formula, case, theory, remark, ionisation energy (polarization's positive face) [eV], ionisation energy (polarization's negative face) [eV], electron affinity (polarization's positive face) [eV], electron affinity (polarization's negative face) [eV], calculated band gap (counting any surface states) [eV]
unsupported (111) nanosheet comprising 5 cationic layers of orthorhombic Pca21-Hf₀.₅Zr₀.₅O₂, "polar axis c, Hf and Zr in alternate planes, at -3% biaxial strain, with 1 × (OH⁻ added on the positive face and H⁺ added on the negative face) per 43 Å² cell", r²SCAN+rVV10, not checked against measurements; sensitive to the arrangement of H; the k-mesh can miss a band edge, 6.59, 6.53, 2.15, 2.09, 4.4